Calculated properties

Calculations on monoclinic Ga8GeO4Si3 (C2, #5) with r2SCAN yield an E_f of -0.60 eV atom⁻¹.
Calculations on the monoclinic Ag3Ga2Sr (1 0 0) surface (C2/m, #12) (14.8 Å film) with HSEsol yield an average DOS within approximately ±0.2 eV of the Fermi level of 0.334 states/eV per atom.